Simulation summary

Calculations on the (100) surface of Zr4IrGa in I422 (9.9 Å film) with r2SCAN-L yield a work function of 3.27 eV.
Calculations on the (010) surface of CoCu2Al in C2/m (5.4 Å film) with r²SCAN yield a work function of 4.17 eV.